{"formula": "SrZn2N2", "sg": "P-3m1", "case": "light: sun, lifetime: 1, gap: HSE06, bands: semilocal", "xc": "AMSET (on r²SCAN's bands)", "electron drift mobility in the PV cell [cm² V⁻¹ s⁻¹]": 846.5, "μp in the cell [cm² V⁻¹ s⁻¹]": 54.7}